Computed values

r²SCAN gives Ba2Pt2Al (C2/c) an Im ε_inter at ħω = 0.5 eV of 58, an Im ε_inter at ħω = 0.75 eV of 54, an Im ε_inter at ħω = 1 eV of 40, an Im ε_inter at ħω = 1.25 eV of 28, an Im ε_inter at ħω = 1.5 eV of 22 and an Im ε_inter at ħω = 2 eV of 14.